First-principles data

Sr2N (R-3m)
functional: rev-vdW-DF2
formation energy per atom: -0.7 eV atom⁻¹